Calculated properties

In on As's site near the interface of Al2O3 on In-terminated InAs(001), 5.1 Å into the InAs from interface 1, the upper cation-terminated (001) face of InAs against Al2O3, at a site bonded to 4 In
functional: HSE
remark: one site in one model
net spin moment, q = -2: 0.00 μ_B
distance from the In atom to its nearest bonded neighbour, In, charge state -2: 2.674 Å
partial charge of the indium atom from intrinsic atomic orbitals, charge state -2: -0.38 e

near-interfacial V_In defect containing 3 added H atoms, a-Al2O3 on a-In3GaZn2O8, 2.3 Å into the a-In3GaZn2O8 from interface 1
functional: HSE
remark: one site in one model
net spin moment, q = 0: 0.00 μ_B

near-interfacial V_O defect containing 2 added H atoms, a-Al2O3 on a-InGaZn4O7, 0.4 Å into the a-Al2O3 from interface 2
functional: HSE
remark: one site in one model
net spin moment, q = +2: 0.00 μ_B

a Ga dangling bond (backed by three N) with added F near the interface of SiO2 on the polar faces of Al0.25Ga0.75N, 0.5 Å into the Al0.25Ga0.75N from interface 1, the metal face, (0001), of Al0.25Ga0.75N against SiO2
functional: HSE
remark: one site in one model; the passivant doesn't stay bonded at the defect; the defect moves or rebonds away from this site
net spin moment, q = -2: 0.00 μ_B
distance from the F atom to its nearest bonded neighbor, Al, in the -2 charge state: 1.665 Å
partial charge of the fluorine atom from intrinsic atomic orbitals, charge state -2: -0.57 e

an O vacancy with added H and F near the interface of amorphous Al2O3 on amorphous InGaZnO4, 0.2 Å into the amorphous InGaZnO4 from interface 1
functional: HSE
remark: one site in one model
net spin moment, q = +2: 0.00 μ_B

an O vacancy near the interface of Al2O3 on cation-terminated In0.5Ga0.5As(001), 0.8 Å into the amorphous Al2O3 from interface 2, the lower cation-terminated (001) face of In0.5Ga0.5As against Al2O3, at a site bonded to 1 Al + 1 Ga + 1 In
functional: HSE
remark: one site in one model
net spin moment, q = -1: 1 μ_B
minimum Al-In distance across the vacancy (q = -1): 2.86 Å
peak single-atom spin from Hirshfeld population analysis, on In, in the -1 charge state: 0.26 μ_B

H interstitial near the nitrided SiO2/4H-SiC interface on the polar faces, defect 1.9 Å deep in amorphous SiO2 from interface no. 1, nitridated SiO2 on the Si face of (0001) 4H-SiC, bonding to 1 N at net charge +1 and 1 Si at -1
functional: HSE
remark: one site in one model
net spin moment, q = +1: 0.00 μ_B
distance from the H atom to its nearest bonded neighbor, N, in the +1 charge state: 1.033 Å
partial charge of the hydrogen atom from intrinsic atomic orbitals, charge state +1: 0.33 e

near-interfacial V_O defect containing 2 added H atoms, a-HfO2 on a-In2O3, 1.0 Å into the a-HfO2 from interface 1
functional: HSE
remark: one site in one model; the passivant doesn't stay bonded at the defect
net spin moment, q = +4: 0.00 μ_B